First-principles data

Measurements on BiCrO3 (C2/c) find a saturation moment per atom of 0.01 μB (in a saturating field, approximate weak net moment of antiferromagnet, below 120 K). BiCrO3 (space group Pnma) was studied in r²SCAN+U, where its magnetic moment equals 0.00 Bohr magnetons per atom.
Within HSE06 hybrid DFT, Na4(O2)3 (space group No. 161) is found to have a calculated bandgap energy of 0.17 eV.
Within HSE06 hybrid DFT, PrCrB4 (space group No. 55) (remark: 4f levels left out) is found to have a calculated bandgap energy of 0.00 eV.
Within HSE06 hybrid DFT, Bi2ZnO5 (space group No. 61) is found to have a calculated bandgap energy of 1.40 eV.
Within r2SCAN meta-GGA, the (101) surface of HfCoSi3 (space group Cmmm) (no spin) is found to have a surface energy γ of 1.88 J m-2.
Within r2SCAN meta-GGA, NbAs2 (niobium diarsenide) (space group No. 12) is found to have a heat of formation of -0.61 eV atom⁻¹.
Within r2SCAN meta-GGA, ZrGa2-type TiAl2 is found to have a logarithmic average phonon frequency ω_log in r2SCAN of 28.3 meV and a r2SCAN-calculated λ × mean-squared phonon energy of 174 meV².
GaAl2N3 (space group Cm) was studied in r2SCAN meta-GGA, where its magnetic moment equals 0.00 Bohr magnetons per atom.